First-principles data

Task: estimate the r2SCAN result for the (001) facet of Ge17Se3 in Pmma.
Answer: γ_surf 0.27 J m-2

Q: What does r2SCAN give for the (001) facet of LiCu5V2S8 in P-42m?
A: The γ_surf is 0.30 J m-2.